Computed values

1. hexagonal ZrTe [No. 187]: r²SCAN width of the hyperbolic range of photon energy 0.00 eV, chroma C* 3, lightness L* 72, redness a* -1, yellowness b* 2, share of sunlight that a flat surface absorbs 54 %
2. rhombohedral Y2CS [No. 166]: r²SCAN formation energy -1.54 eV/atom